Calculated properties

[r²SCAN] Zr2PdNi3In2 in P-4m2: resistivity from phonons at 300 K (in the basal plane) = 67.28 μΩ cm, resistivity from phonons at 300 K (along c) = 70.46 μΩ cm, electron-phonon coupling constant λ = 0.928, electrons' mean free path at 300 K = 1.917 nm
[r²SCAN] YTiPt in P4/nmm: resistivity from phonons at 300 K (in the basal plane) = 42.51 μΩ cm, resistivity from phonons at 300 K (along c) = 62.75 μΩ cm, electron-phonon coupling constant λ = 0.494, electrons' mean free path at 300 K = 3.132 nm
[GGA-PBEsol] LaCu in R-3m, same cell size and shape as SrCu: resistivity from phonons at 300 K (in the basal plane) = 62.75 μΩ cm, resistivity from phonons at 300 K (along c) = 122.8 μΩ cm, electron-phonon coupling constant λ = 0.426, electrons' mean free path at 300 K = 3.212 nm
[r²SCAN] NbSi2C3 in P63mc (remark: doubtful): resistivity from phonons at 300 K (in the basal plane) = 189.9 μΩ cm, resistivity from phonons at 300 K (along c) = 282.6 μΩ cm, electron-phonon coupling constant λ = 1.679, electrons' mean free path at 300 K = 0.936 nm
[r²SCAN] SrMgCuGa in R3m: resistivity from phonons at 300 K (in the basal plane) = 18.28 μΩ cm, resistivity from phonons at 300 K (along c) = 61.67 μΩ cm, electron-phonon coupling constant λ = 0.476, electrons' mean free path at 300 K = 6.800 nm
[r²SCAN] Zr5TaC2N4 in P-6m2: resistivity from phonons at 300 K (in the basal plane) = 27.37 μΩ cm, resistivity from phonons at 300 K (along c) = 25.09 μΩ cm, electron-phonon coupling constant λ = 0.296, electrons' mean free path at 300 K = 9.625 nm
[r²SCAN] Sc3C in P63/mcm: resistivity from phonons at 300 K (in the basal plane) = 99.26 μΩ cm, resistivity from phonons at 300 K (along c) = 35.45 μΩ cm, electron-phonon coupling constant λ = 0.416, electrons' mean free path at 300 K = 2.289 nm
[r²SCAN] ZnNiSb2 in P-3m1: resistivity from phonons at 300 K (in the basal plane) = 16.75 μΩ cm, resistivity from phonons at 300 K (along c) = 22.69 μΩ cm, electron-phonon coupling constant λ = 0.376, electrons' mean free path at 300 K = 8.919 nm